First-principles data

formula	case	theory	remark	result
InGaZnO₄ quenched into the amorphous state at 3 K ps⁻¹	Ga atom (bonded to 4 O; 3.85 Å from the defect) at an O vacancy (charge +2; the missing O was bonded to 1 In, 1 Ga and 2 Zn; nearest metals Zn at 2.1 Å, Zn at 2.3 Å, In at 2.5 Å, Zn at 3.0 Å and Ga at 3.1 Å)	HSE06 on r²SCAN geometries	such values missed their lab check; a learned potential made the glass; includes a lasting rearrangement of the glass	nuclear quadrupole coupling constant C_Q of ⁷¹Ga 7.7 MHz
a-Ga₂O₃	Ga atom (bonded to 5 O; 2.79 Å from the defect) at interstitial H (charge +1; as a hydroxyl; nearest metals Ga at 2.5 Å, Ga at 2.7 Å, Ga at 2.8 Å, Ga at 2.8 Å and Ga at 2.8 Å)	r²SCAN	such values missed their lab check; a learned potential made the glass	nuclear quadrupole coupling constant C_Q of ⁷¹Ga -15.4 MHz; asymmetry parameter of the nuclear quadrupole interaction 0.23
amorphous In-Ga-Zn oxide (In:Ga:Zn = 3:1:2)	Ga atom (bonded to 4 O; 3.46 Å from the defect) at interstitial H (charge -1; as H on metal; nearest metals In at 1.8 Å, In at 2.1 Å, Zn at 2.6 Å, Ga at 3.1 Å and In at 3.2 Å)	r²SCAN	such values missed their lab check; a learned potential made the glass; usually not the lowest form at this charge	nuclear quadrupole coupling constant C_Q of ⁷¹Ga 7.8 MHz; asymmetry parameter of the nuclear quadrupole interaction 0.68
amorphous In-Ga-Zn-O (In:Ga:Zn = 2:2:1)	Ga atom (bonded to 4 O; 2.65 Å from the defect) at interstitial H (charge -1; as H on metal; nearest metals In at 1.9 Å, In at 2.0 Å, Ga at 2.6 Å, Ga at 3.1 Å and In at 3.1 Å)	r²SCAN	such values missed their lab check; a learned potential made the glass; usually not the lowest form at this charge	nuclear quadrupole coupling constant C_Q of ⁷¹Ga -16.6 MHz; asymmetry parameter of the nuclear quadrupole interaction 0.57